Calculated properties

According to HLE16, a 2D sheet of monoclinic AlPS4 (space group C2/m, No. 12) (number of layers: 1) has an EA of 5.21 eV.
At the LDA level, monoclinic Bi2Ge2O7(110) surface (space group C2/m, No. 12) (slab thickness = 5.7 Å) shows an EA of 4.13 eV.
At the r²SCAN+D3(BJ)-ATM level, tetragonal Cl2Cs2F4Rh(100) surface (space group I4/mmm, No. 139) (slab thickness = 6.9 Å) shows an EA of 6.08 eV.
At the rSCAN level, tetragonal GeHfO4(100) surface (space group P-421m, No. 113) (slab thickness = 11.6 Å) shows an EA of 4.18 eV.
At the GGA-PBEsol level, O replacing S (O(S)) in a sheet of BiFS (8.33% O-doped) (remark: doubtful) shows an EA of 5.04 eV.
At the HSE level, the (110) surface of KInSe (space group Cmcm) (11.8 Å film) shows an EA of 3.67 eV.
According to GGA-PBEsol, the (010) surface of CuCdAlTe3 (space group Cm) (4.3 Å film) has an EA of 3.33 eV.
At the r²SCAN+rVV10 level, Sn replacing Al (Sn(Al)) in a sheet of AlCl3 (1 out of 8) shows an EA of 5.36 eV.